With PBEsol ΔSCF on r²SCAN+rVV10 geometries, we obtain for a Ru atom (in C5H5Ru; bonded to 5 C, and to 4 Pt of the surface) of the adsorbed product of the step RuCp2 → Ru(C5H5)* + C5H5* on pristine platinum (111) substrate (adsorbate coverage of 0.94 per nm²) (remark: not checked against measurements; the program warned about the relaxation's electronic state; the product may have lower forms; less sure for a transition metal in a compound) a core-level Ru 3d5/2 binding-energy shift (relative to Ru bonded to 10 C in gaseous RuCp2, after adding the adsorbate-free surface's work function) of -0.23 eV.

Calculations on O interstitial in an amorphous In-Zn mixed oxide (In:Zn = 1:3 by moles of metal) (at a site where it rests at charge 0 as a peroxide ion, with O bonded to Zn at 1.95 Å, In at 2.21 Å, and O bonded to Zn at 1.95 Å, Zn at 2.06 Å, Fermi level at the conduction band minimum, against ½O2) with r2SCAN (remark: a learned potential made the glass; not checked against measurements, and a related check on crystals missed; one site in one model; includes a lasting rearrangement of the glass) yield a formation energy in charge state -2 of 0.12 eV.